Simulation summary

At the r²SCAN level, ZrRhSi (P-62m) shows a Drude plasma frequency of 2.72 eV, a r.m.s. Fermi speed of 2.57 ×10⁵ m/s, a ρ0 × λ of 18.6 ×10⁻¹⁶ Ω m², a minimum plasma frequency of 2.29 eV, a maximum plasma energy ħω_p of 3.43 eV and an electrical resistivity times electron mean free path (ρ·λ) for transport along the best axis of 13.0 ×10⁻¹⁶ Ω m². According to r²SCAN, the Ca-Au-In compound CaAuIn3 (P21/m) has a Drude plasma frequency of 4.44 eV, a r.m.s. Fermi speed of 7.62 ×10⁵ m/s, a ρ0 × λ of 20.5 ×10⁻¹⁶ Ω m², a minimum plasma frequency of 3.68 eV, a maximum plasma energy ħω_p of 4.93 eV and an electrical resistivity times electron mean free path (ρ·λ) for transport along the best axis of 17.5 ×10⁻¹⁶ Ω m². At the r²SCAN level, the Rh-Pd-Cu compound RhPd3Cu2 (P4/mmm) shows a Drude plasma frequency of 5.95 eV, a r.m.s. Fermi speed of 5.78 ×10⁵ m/s, a ρ0 × λ of 9.29 ×10⁻¹⁶ Ω m², a minimum plasma frequency of 5.38 eV, a maximum plasma energy ħω_p of 6.22 eV and an electrical resistivity times electron mean free path (ρ·λ) for transport along the best axis of 8.00 ×10⁻¹⁶ Ω m². According to r²SCAN, BaRu4As12 (Im-3) has a Drude plasma frequency of 1.55 eV, a r.m.s. Fermi speed of 3.04 ×10⁵ m/s and a ρ0 × λ of 66.5 ×10⁻¹⁶ Ω m². According to r²SCAN, SrCa2GeN (P4/mmm) has a Drude plasma frequency of 2.58 eV, a r.m.s. Fermi speed of 3.20 ×10⁵ m/s, a ρ0 × λ of 25.4 ×10⁻¹⁶ Ω m², a minimum plasma frequency of 1.44 eV, a maximum plasma energy ħω_p of 2.99 eV and an electrical resistivity times electron mean free path (ρ·λ) for transport along the best axis of 18.3 ×10⁻¹⁶ Ω m². According to r²SCAN, ScMg8 (I4/mmm) has a Drude plasma frequency of 4.73 eV, a r.m.s. Fermi speed of 6.32 ×10⁵ m/s, a ρ0 × λ of 15.3 ×10⁻¹⁶ Ω m², a minimum plasma frequency of 4.52 eV, a maximum plasma energy ħω_p of 5.12 eV and an electrical resistivity times electron mean free path (ρ·λ) for transport along the best axis of 12.7 ×10⁻¹⁶ Ω m². According to r²SCAN, the Hf-Mn-Pt compound Hf3MnPt12 (P4/mmm) has a Drude plasma frequency of 3.17 eV, a r.m.s. Fermi speed of 3.84 ×10⁵ m/s, a ρ0 × λ of 22.1 ×10⁻¹⁶ Ω m², a minimum plasma frequency of 2.44 eV, a maximum plasma energy ħω_p of 3.48 eV and an electrical resistivity times electron mean free path (ρ·λ) for transport along the best axis of 18.4 ×10⁻¹⁶ Ω m². According to r²SCAN, the titanium niobium carbide Ti2NbC (C2/m) has a Drude plasma frequency of 4.18 eV, a r.m.s. Fermi speed of 3.40 ×10⁵ m/s, a ρ0 × λ of 10.4 ×10⁻¹⁶ Ω m², a minimum plasma frequency of 2.81 eV, a maximum plasma energy ħω_p of 5.60 eV and an electrical resistivity times electron mean free path (ρ·λ) for transport along the best axis of 6.23 ×10⁻¹⁶ Ω m². At the r²SCAN level, the Ba-Ir-In compound BaIrIn2 (Cmcm) shows a Drude plasma frequency of 3.59 eV, a r.m.s. Fermi speed of 5.33 ×10⁵ m/s, a ρ0 × λ of 21.7 ×10⁻¹⁶ Ω m², a minimum plasma frequency of 2.55 eV, a maximum plasma energy ħω_p of 4.19 eV and an electrical resistivity times electron mean free path (ρ·λ) for transport along the best axis of 16.8 ×10⁻¹⁶ Ω m². According to r²SCAN, ZnGe13Si17P (P1) has a Drude plasma frequency of 1.92 eV, a r.m.s. Fermi speed of 4.52 ×10⁵ m/s, a ρ0 × λ of 64.4 ×10⁻¹⁶ Ω m², a minimum plasma frequency of 1.60 eV, a maximum plasma energy ħω_p of 2.17 eV and an electrical resistivity times electron mean free path (ρ·λ) for transport along the best axis of 52.1 ×10⁻¹⁶ Ω m². At the r²SCAN level, Zr10MoBi5 (I422) shows a Drude plasma frequency of 2.20 eV, a r.m.s. Fermi speed of 2.25 ×10⁵ m/s, a ρ0 × λ of 25.5 ×10⁻¹⁶ Ω m², a minimum plasma frequency of 1.48 eV, a maximum plasma energy ħω_p of 3.19 eV and an electrical resistivity times electron mean free path (ρ·λ) for transport along the best axis of 12.9 ×10⁻¹⁶ Ω m². According to r²SCAN, the La-Pd-Ag compound La3Pd7Ag2 (R-3m) has a Drude plasma frequency of 2.86 eV, a r.m.s. Fermi speed of 3.52 ×10⁵ m/s, a ρ0 × λ of 22.7 ×10⁻¹⁶ Ω m², a minimum plasma frequency of 2.36 eV, a maximum plasma energy ħω_p of 3.65 eV and an electrical resistivity times electron mean free path (ρ·λ) for transport along the best axis of 14.3 ×10⁻¹⁶ Ω m². According to r²SCAN, the Y-Zn-Al compound Y4ZnAl (P4/mmm) has a Drude plasma frequency of 2.21 eV, a r.m.s. Fermi speed of 3.02 ×10⁵ m/s, a ρ0 × λ of 31.7 ×10⁻¹⁶ Ω m², a minimum plasma frequency of 1.44 eV, a maximum plasma energy ħω_p of 2.51 eV and an electrical resistivity times electron mean free path (ρ·λ) for transport along the best axis of 25.2 ×10⁻¹⁶ Ω m². According to r²SCAN, the lanthanum copper oxide La4Cu2O (I4/mmm) has a Drude plasma frequency of 3.11 eV, a r.m.s. Fermi speed of 3.28 ×10⁵ m/s, a ρ0 × λ of 19.0 ×10⁻¹⁶ Ω m², a minimum plasma frequency of 1.50 eV, a maximum plasma energy ħω_p of 3.66 eV and an electrical resistivity times electron mean free path (ρ·λ) for transport along the best axis of 14.0 ×10⁻¹⁶ Ω m². At the r²SCAN level, the Au-Zn-In compound Au2ZnIn2 (Pmmn) shows a Drude plasma frequency of 6.94 eV, a r.m.s. Fermi speed of 11.8 ×10⁵ m/s, a ρ0 × λ of 12.6 ×10⁻¹⁶ Ω m², a minimum plasma frequency of 5.87 eV, a maximum plasma energy ħω_p of 7.44 eV and an electrical resistivity times electron mean free path (ρ·λ) for transport along the best axis of 11.1 ×10⁻¹⁶ Ω m². According to r²SCAN, the Ti-Co-Ni compound Ti3CoNi2 (P-3m1) has a Drude plasma frequency of 3.01 eV, a r.m.s. Fermi speed of 2.14 ×10⁵ m/s, a ρ0 × λ of 13.1 ×10⁻¹⁶ Ω m², a minimum plasma frequency of 2.60 eV, a maximum plasma energy ħω_p of 3.19 eV and an electrical resistivity times electron mean free path (ρ·λ) for transport along the best axis of 11.8 ×10⁻¹⁶ Ω m². According to r²SCAN, the Sr-Y-Rh compound SrYRh4 (F-43m) has a Drude plasma frequency of 4.49 eV, a r.m.s. Fermi speed of 4.62 ×10⁵ m/s and a ρ0 × λ of 12.0 ×10⁻¹⁶ Ω m². At the r2SCAN+U level, Mn3O5 (P-1) shows a Drude plasma frequency of 1.39 eV, a r.m.s. Fermi speed of 1.76 ×10⁵ m/s, a ρ0 × λ of 48.3 ×10⁻¹⁶ Ω m², a minimum plasma frequency of 1.16 eV, a maximum plasma energy ħω_p of 1.63 eV and an electrical resistivity times electron mean free path (ρ·λ) for transport along the best axis of 34.9 ×10⁻¹⁶ Ω m². According to r²SCAN, Hf5MnCo4 (P4/mmm) has a Drude plasma frequency of 3.62 eV, a r.m.s. Fermi speed of 4.16 ×10⁵ m/s, a ρ0 × λ of 16.9 ×10⁻¹⁶ Ω m², a minimum plasma frequency of 3.19 eV, a maximum plasma energy ħω_p of 3.81 eV and an electrical resistivity times electron mean free path (ρ·λ) for transport along the best axis of 15.8 ×10⁻¹⁶ Ω m². At the r²SCAN level, MgFe3Rh4 (R-3m) shows a Drude plasma frequency of 4.22 eV, a r.m.s. Fermi speed of 5.66 ×10⁵ m/s, a ρ0 × λ of 22.8 ×10⁻¹⁶ Ω m², a minimum plasma frequency of 4.20 eV, a maximum plasma energy ħω_p of 4.26 eV and an electrical resistivity times electron mean free path (ρ·λ) for transport along the best axis of 21.8 ×10⁻¹⁶ Ω m². According to r²SCAN, Cu2InGa2 (P63/mmc) has a Drude plasma frequency of 7.36 eV, a r.m.s. Fermi speed of 9.77 ×10⁵ m/s, a ρ0 × λ of 9.49 ×10⁻¹⁶ Ω m², a minimum plasma frequency of 6.63 eV, a maximum plasma energy ħω_p of 7.69 eV and an electrical resistivity times electron mean free path (ρ·λ) for transport along the best axis of 8.99 ×10⁻¹⁶ Ω m². According to r²SCAN, the barium rhodium silicide Ba2Rh12Si7 (P-6) has a Drude plasma frequency of 2.05 eV, a r.m.s. Fermi speed of 2.19 ×10⁵ m/s, a ρ0 × λ of 28.1 ×10⁻¹⁶ Ω m², a minimum plasma frequency of 1.67 eV, a maximum plasma energy ħω_p of 2.67 eV and an electrical resistivity times electron mean free path (ρ·λ) for transport along the best axis of 17.2 ×10⁻¹⁶ Ω m². According to r²SCAN, the Ti-Rh-Sn compound TiRh8Sn2 (Immm) has a Drude plasma frequency of 3.12 eV, a r.m.s. Fermi speed of 3.46 ×10⁵ m/s, a ρ0 × λ of 19.5 ×10⁻¹⁶ Ω m², a minimum plasma frequency of 2.54 eV, a maximum plasma energy ħω_p of 3.64 eV and an electrical resistivity times electron mean free path (ρ·λ) for transport along the best axis of 15.4 ×10⁻¹⁶ Ω m². At the r2SCAN+U level, the yttrium chromium oxide YCr2O6 (P-31m) shows a Drude plasma frequency of 1.25 eV, a r.m.s. Fermi speed of 1.56 ×10⁵ m/s, a ρ0 × λ of 50.6 ×10⁻¹⁶ Ω m², a minimum plasma frequency of 1.06 eV, a maximum plasma energy ħω_p of 1.56 eV and an electrical resistivity times electron mean free path (ρ·λ) for transport along the best axis of 34.0 ×10⁻¹⁶ Ω m². According to r²SCAN, the yttrium titanium platinum silicide Y2TiPt3Si4 (P-4m2) has a Drude plasma frequency of 3.26 eV, a r.m.s. Fermi speed of 4.82 ×10⁵ m/s, a ρ0 × λ of 24.8 ×10⁻¹⁶ Ω m², a minimum plasma frequency of 1.13 eV, a maximum plasma energy ħω_p of 3.92 eV and an electrical resistivity times electron mean free path (ρ·λ) for transport along the best axis of 17.6 ×10⁻¹⁶ Ω m². According to r²SCAN, the Ca-Au-Al compound CaAu3Al2 (Pnma) has a Drude plasma frequency of 3.48 eV, a r.m.s. Fermi speed of 4.98 ×10⁵ m/s, a ρ0 × λ of 21.9 ×10⁻¹⁶ Ω m², a minimum plasma frequency of 3.33 eV, a maximum plasma energy ħω_p of 3.58 eV and an electrical resistivity times electron mean free path (ρ·λ) for transport along the best axis of 20.9 ×10⁻¹⁶ Ω m². At the r²SCAN level, MnAl5 (I4/mcm) shows a Drude plasma frequency of 2.96 eV, a r.m.s. Fermi speed of 3.34 ×10⁵ m/s, a ρ0 × λ of 20.6 ×10⁻¹⁶ Ω m², a minimum plasma frequency of 2.77 eV, a maximum plasma energy ħω_p of 3.05 eV and an electrical resistivity times electron mean free path (ρ·λ) for transport along the best axis of 19.4 ×10⁻¹⁶ Ω m². According to r²SCAN, Pd5Bi2 (Cccm) has a Drude plasma frequency of 3.54 eV, a r.m.s. Fermi speed of 4.23 ×10⁵ m/s, a ρ0 × λ of 17.7 ×10⁻¹⁶ Ω m², a minimum plasma frequency of 3.02 eV, a maximum plasma energy ħω_p of 4.06 eV and an electrical resistivity times electron mean free path (ρ·λ) for transport along the best axis of 13.9 ×10⁻¹⁶ Ω m². According to r²SCAN, Sc4Pt3 (R-3m) has a Drude plasma frequency of 2.99 eV, a r.m.s. Fermi speed of 3.76 ×10⁵ m/s, a ρ0 × λ of 22.2 ×10⁻¹⁶ Ω m², a minimum plasma frequency of 2.90 eV, a maximum plasma energy ħω_p of 3.03 eV and an electrical resistivity times electron mean free path (ρ·λ) for transport along the best axis of 21.6 ×10⁻¹⁶ Ω m². According to r²SCAN, the Rh-Pt-Zn compound RhPt3Zn (Cmcm) has a Drude plasma frequency of 4.26 eV, a r.m.s. Fermi speed of 3.48 ×10⁵ m/s, a ρ0 × λ of 10.9 ×10⁻¹⁶ Ω m², a minimum plasma frequency of 2.71 eV, a maximum plasma energy ħω_p of 4.96 eV and an electrical resistivity times electron mean free path (ρ·λ) for transport along the best axis of 8.12 ×10⁻¹⁶ Ω m². At the r²SCAN level, Y8CAs4S3 (R-3m) shows a Drude plasma frequency of 3.68 eV, a r.m.s. Fermi speed of 7.61 ×10⁵ m/s, a ρ0 × λ of 27.8 ×10⁻¹⁶ Ω m², a minimum plasma frequency of 3.67 eV, a maximum plasma energy ħω_p of 3.72 eV and an electrical resistivity times electron mean free path (ρ·λ) for transport along the best axis of 27.6 ×10⁻¹⁶ Ω m². At the r²SCAN level, the yttrium rhodium tin germanide Y2Rh4SnGe3 (P-4m2) shows a Drude plasma frequency of 4.17 eV, a r.m.s. Fermi speed of 4.94 ×10⁵ m/s, a ρ0 × λ of 14.8 ×10⁻¹⁶ Ω m², a minimum plasma frequency of 3.47 eV, a maximum plasma energy ħω_p of 4.48 eV and an electrical resistivity times electron mean free path (ρ·λ) for transport along the best axis of 13.0 ×10⁻¹⁶ Ω m².